r2SCAN+rVV10 run on bare Mo(110), full inhibitor layer of ethanethiol (bound by EtSH → C2H5S* + ½ H2), 1.54 nm² cell, 5.9 molecules per nm² finished: work function = 2.60 eV
rev-vdW-DF2 run on adsorbed CHC on the (10-15) surface of ruthenium, periodic surface cell of 1.35 square nanometres (remark: the surface itself rearranges) finished: work function (11.1 per nm²) = 3.98 eV, mean Bader charge per adsorbate (11.1 per nm²) = -0.56 e
rev-vdW-DF2 run on Zn adatom overlayer on Cu(111), periodic surface cell of 0.9 square nanometres (remark: lies above a mixture of thinner and denser layers in rev-vdW-DF2) finished: work function (11.1 per nm²) = 4.59 eV, mean Bader charge per adsorbate (11.1 per nm²) = 0.07 e, work function (13.3 per nm²) = 4.61 eV, mean Bader charge per adsorbate (13.3 per nm²) = 0.06 e, work function (15.5 per nm²) = 4.64 eV, mean Bader charge per adsorbate (15.5 per nm²) = 0.06 e